crystal & space group & system & functional & remark & enthalpy of formation [eV atom⁻¹] \\
\hline
CSi2N4 & P21/m & - & r2SCAN & - & -0.52 \\
Bi4Sb2S9 & - & sheet & rev-vdW-DF2 & doubtful: it includes the strain energy of another functional's geometry & -0.37 \\